DFT results

formula & space group & case & experiment & theory & remark & result \\
\hline
ZrTiSi2 & P21/m & neutral Ti vacancy, 32-atom cell, from the pure elements & - & PET-MAD-S 1.6 (machine-learned potential) & - & formation energy 3.16 eV \\
Al2PSb & Cm, monoclinic & - & - & DFT (PBE) & - & density 3.423 g/cm³; mean distance to the nearest neighbour 2.464 Å; lattice constant a 13.69 Å; lattice constant b 4.141 Å; lattice constant c 7.186 Å; β of the conventional cell 100.1 ° \\
AsSbSeTe2 & R3m, rhombohedral & 2D sheet, number of layers: 3 & - & PBE+D3(BJ) & - & ionization energy 4.67 eV \\
CaPd2Si2(100) slab & I4/mmm, tetragonal & 8.3-Å-thick slab & - & DFT (PBEsol) & - & work function 4.20 eV \\
NiCu3 & R-3m & (11-20) surface, 5.0 Å film & - & DFT (r2SCAN) & - & net magnetic moment 0.13 μB/atom \\
BiSb & - & thin (11-20)-oriented layer, thickness ≈ 9 Å & - & HSE06@PBE & - & calculated band gap 0.38 eV \\
LaRhGe3(100) slab & I4mm, tetragonal & 6.7-Å-thick slab & - & DFT (r2SCAN) & doubtful & density of states within about 0.2 eV of the Fermi level 0.332 states/eV per atom \\
GeSi2C2Sn(010) slab & Cm, monoclinic & 6.9-Å-thick slab & - & r2SCAN+rVV10 & doubtful: it includes the strain energy of another functional's geometry & surface energy 1.52 J/m2 \\
LiInO2(100) slab & I4_1/amd, tetragonal & 6.5-Å-thick slab & - & DFT (PBEsol) & - & mean distance to the nearest neighbour 2.117 Å; distance between the film's outermost nuclei 4.555 Å; shortest distance between two atoms 2.093 Å \\
PbSnSSe(11-20) slab & R3m, rhombohedral & 6.3-Å-thick slab & - & HSE06@PBE & - & calculated smallest direct gap 1.064 eV \\
wurtzite AlN & P63mc & (11-20) surface, 6.3 Å film & - & MEAM (force field) & - & surface energy 1.78 J/m2 \\
GaAl4As2P3 & P1, triclinic & - & - & DFT (PBE) & doubtful: it includes the strain energy of another functional's geometry & formation energy -0.53 eV/atom \\
Rh(111) slab & - & 6.5-Å-thick slab & - & MACE-MPA-0 (machine-learned potential) & - & surface energy 1.90 J/m2 \\
CdZn3S4 & P3m1, trigonal & neutral cadmium vacancy, simulation box of 32 atoms & - & DFT (PBEsol) & - & mean outward shift of the defect site's first shell of neighbours -0.210 Å; largest shift of a host atom 0.250 Å \\
TaTiMo10 & I4/mmm, tetragonal & - & - & MACE-MPA-0 (machine-learned potential) & - & volume 15.9 Å³/atom \\
YMn6Sn5Ge & P-6m2 & - & - & MACE-MPA-0 (machine-learned potential) & - & formation energy -0.18 eV/atom \\
Te(0001) slab & P3_121, trigonal & 6.0-Å-thick slab & Te (P3121): ionisation energy 4.9 eV (photoemission threshold) & SCAN & - & ionization energy 5.75 eV \\
InGaS3 & R3c, rhombohedral & - & - & DFT (PBEsol) & - & lattice constant a 6.354 Å; lattice constant c 17.01 Å; density 4.703 g/cm³; mean distance to the nearest neighbour 2.416 Å; shortest distance between two atoms 2.385 Å \\
Sn2GeSi & R3m & (11-20) surface, 6.4 Å film, hydrogen-capped & - & PET-OMat-S+D3(BJ) (machine-learned potential) & - & surface energy relative to the bulk and H2 molecules 0.414 J/m² \\
Ru3Sb & Pm-3m & (111) surface, 9.0 Å film & - & MACE-MPA-0 (machine-learned potential) & - & surface energy 1.20 J/m2 \\
PdNiGe2(100) slab & Pmn2_1, orthorhombic & 7.1-Å-thick slab & - & DFT (PBE) & - & work function 4.48 eV \\
Ag2CoSn & P4/nmm & (100) surface, 8.2 Å film & - & optB88-vdW & doubtful: it includes the strain energy of another functional's geometry & surface energy 1.17 J/m2 \\
GeCSi4 & P-1, triclinic & - & - & DFT (PBEsol) & - & density 3.268 g/cm³; mean distance to the nearest neighbour 1.993 Å; lattice constant a 6.233 Å; lattice constant b 6.237 Å; lattice constant c 6.250 Å; mean distance from C to its 4 nearest neighbours 1.941 Å \\
HfNb3Al2C2 & P3m1, trigonal & substitutional tantalum impurity at the niobium site (site 2 of 3), 1-in-12 replacement & - & PET-MAD-S 1.6 (machine-learned potential) & - & substitution energy -0.05 eV \\